half-Heusler TiNiSn (F-43m) | DFT-PBE | calculated band-gap energy 0.45 eV